compound  space group  theory  V/N [Å³/atom]
In2AlBi3  P3m1  PBEsol  35.9